Computed values

Compound, System, Theory, Remark, Quadrupole coupling C_Q of ¹⁷O [MHz]
amorphous InGaZnO4 (cooled at 270 K/ps), "O atom (bonded to 2 In and 1 Ga; 2.99 Å from the defect) at interstitial H (charge +1; as a hydroxyl; nearest metals Zn at 2.5 Å, Ga at 2.6 Å, In at 2.6 Å, Zn at 2.9 Å and In at 3.1 Å)", HSE06 on r2SCAN geometries, such values missed their lab check; a learned potential made the glass, 5.76